DFT results

HSE06 gives an Ag_Ga center in zinc-blende gallium arsenide (charge -1, spin 1/2, about C1 symmetry, nucleus: As with 3 Ga at 2.40 to 2.44 Å and 1 Ag at 2.51 Å, 4.06 Å from the atom with the most spin) (remark: sensitive to the k-mesh; the isotropic part lacks core polarization; in a test radical the isotropic part was over 25% off the all-electron value) an arsenic-75 hyperfine tensor eigenvalue with the smallest absolute value of 18.9 MHz, a ⁷⁵As principal hyperfine coupling constant of intermediate magnitude of 20.7 MHz and a largest-magnitude principal value of the ⁷⁵As hyperfine tensor of 123 MHz.